Computed values

1. CB4Cl6O (R3m, rhombohedral), under +4.5% shear between [0001] and [11-20]: HSE06+D3 (remark: doubtful: the result may have an error that comes from the set-up or the analysis) average electron effective mass 2.66 m₀
2. Hf2N2Se (P-3m1, trigonal): hybrid DFT (HSE06) density 10.45 g/cc, nearest-neighbor distance averaged over all atoms 2.272 Å, lattice constant a 3.593 Å, c lattice constant 6.595 Å, minimum distance from Hf to any other atom 2.117 Å
3. Ga2Al2As3Sb (P3m1, trigonal): DFT (LDA) formation energy -0.3 eV per atom
4. Fe2CoB2 (Immm, orthorhombic), at 10 GPa: DFT (LDA) density of states within about 0.2 eV of the Fermi energy 0.832 states/eV per atom, spin polarisation near the Fermi level -27.89 %, maximum local spin moment 1.401 μ_B
5. Zr4CrCN4 (Imm2, orthorhombic): DFT-PBEsol formation energy -1.5 eV per atom
6. Co2Rh3Al4 (Pmmm, orthorhombic): PET-OMat-S (machine-learned potential) lowest ω_opt(Γ) (< 0 if imaginary) -57.20 1/cm
7. TiMn2S6 (C2/m, monoclinic), at 4 GPa: r2SCAN+rVV10 theoretical bandgap 0.0 eV
8. Hg3Zn5S7Se (P3m1, trigonal): Stillinger-Weber (force field) lowest ω_opt(Γ) (< 0 if imaginary) 25.02 1/cm
9. C6H14Cl4CoSb2 (P21/c, monoclinic): rVV10 total magnetic moment per atom 0.1 μB/atom
10. CdTa2O6 (C2/m): MACE-MPA-0 (machine-learned potential) mean atomic volume 14 Å³/atom
11. Ni3Cu3Ga2 (Pmmm, orthorhombic): SOGGA11 mean atomic volume 13 Å³/atom
12. Sc2CoSn (P4/mmm): hybrid DFT (HSE06) (remark: doubtful: it includes the strain energy of another functional's geometry) formation energy -0.5 eV per atom
13. Zr2Ti2Ru3N7 (R3m, rhombohedral): DFT-PBEsol density of states within about 0.4 eV of the Fermi energy 0.363 states/eV per atom
14. Ti5Ga2N3 (R-3m, rhombohedral), at 6 GPa: DFT-PBEsol density of states within about 0.2 eV of the Fermi energy 0.496 states/eV per atom
15. Mo10B4AsP (I422, tetragonal), +1% [100] uniaxial strain: DFT (r2SCAN) c lattice constant 11.08 Å, density 9.109 g/cc, nearest-neighbor distance averaged over all atoms 2.288 Å, shortest center-to-vertex distance in the As coordination polyhedron 2.594 Å, maximum first-shell bond length around arsenic 2.776 Å, avg. transverse strain εT -0.328 %
16. Y2Cr2C3 (C2/m, monoclinic), -2% (001) biaxial strain: DFT-PBEsol density of states within about 0.2 eV of the Fermi energy 0.606 states/eV per atom, ΔE vs. the undeformed cell 9.430 meV per atom, average of the two in-plane principal stresses (tension taken as positive) -5.998 GPa
17. Pt2In (Fm-3m), at 15 GPa: sX-LDA (remark: doubtful: it includes the strain energy of another functional's geometry) enthalpy relative to the P63/mmc phase 420.3 meV per atom
18. Al7N2P2As3 (Cm, monoclinic): r2SCAN+rVV10 (remark: doubtful) average electron effective mass 0.31 m₀
19. Ba4SnBr10 (I4/m, tetragonal): DFT-PBEsol reciprocal of the direction-averaged inverse hole effective mass 1.633 m₀
20. Lu2Ge2O5 (P-3m1, trigonal): r2SCAN+rVV10 mean atomic volume 14 Å³/atom
21. ZrTi2PdSi4 (Pm, monoclinic), +2.4% (010) biaxial strain: DFT-PBEsol density of states within about 0.2 eV of the Fermi energy 0.464 states/eV per atom, ΔE vs. the undeformed cell 11.02 meV per atom, average of the two in-plane principal stresses (tension taken as positive) 4.744 GPa
22. β-AgGaO2, +1% (100) biaxial strain: TM (remark: doubtful: the gap is so narrow that the bands may be inverted) reciprocal of the direction-averaged inverse hole effective mass 4.662 m₀
23. Al4GaNP4 (Imm2, orthorhombic): GFN1-xTB (tight binding) mean atomic volume 20 Å³/atom
24. PtRhNiAl3 (I4/mmm, tetragonal): r2SCAN+SOC density of states within about 0.4 eV of the Fermi energy 0.365 states/eV per atom
25. Y6AsP4Bi (C2/m, monoclinic): DFT (r2SCAN) density of states within about 0.4 eV of the Fermi energy 0.106 states/eV per atom
26. In4Al2P5As (P3m1), on the lattice of In4Ga2P5As: rMGGAC theoretical Eg^dir 1.960 eV
27. Zn2SeTe (R3m): DFT-PBEsol elastic modulus C33 104.6 GPa, elastic modulus C44 22.42 GPa, Voigt-Reuss-Hill Poisson ratio ν_VRH 0.302, speed of sound (longitudinal, polycrystalline) 4.038 km s⁻¹, transverse sound velocity vt of the polycrystalline aggregate 2.152 km s⁻¹, θD from the mean sound velocity 244.4 K
28. LaMnNP (P4/nmm, tetragonal), -1.5% (001) biaxial strain: DFT (r2SCAN) mean atomic volume 15 Å³/atom
29. SnZn3 (Pm-3m, cubic), at the lattice parameters of SnNi3: DFT-PBEsol bulk modulus 307 GPa
30. Fe3CoAl4 (P4/mmm), at 2 GPa: PBEsol+DMFT largest screened d-shell local moment in the paramagnetic phase 0.586 μ_B, largest equal-time local magnetic moment of any d shell 1.718 μ_B, effective mass enhancement 1.664
31. HfFePb (Pnma, orthorhombic): DFT (r2SCAN) density 13.15 g/cc, nearest-neighbor distance averaged over all atoms 2.514 Å, lattice constant a 6.715 Å, b-axis length 4.295 Å, c lattice constant 7.731 Å, average of the 9 shortest interatomic distances from the Fe site 2.822 Å
32. CrV3P4 (Pm): hybrid DFT (HSE06) density of states within about 0.2 eV of the Fermi energy 0.367 states/eV per atom